First-principles data

reduced-density amorphous InGaZnO4 (ρ = 5.24 g cm⁻³), In atom (neighbours O at 2.03, 2.08, 2.09, 2.17 and 2.36 Å; nearest metal Zn at 3.03 Å; 2.63 Å from the defect) at interstitial H (charge +1; as a hydroxyl; nearest metals Ga at 2.3 Å, Zn at 2.5 Å, In at 2.6 Å, Ga at 2.8 Å and Zn at 3.4 Å) by r2SCAN ΔSCF (remark: not checked against measurements; a learned potential made the glass; includes a lasting rearrangement of the glass; without the cell's charged background, about 0.2 eV higher per unit of positive charge) → indium 3d core-level binding energy minus its mean value in the film without defects 0.12 eV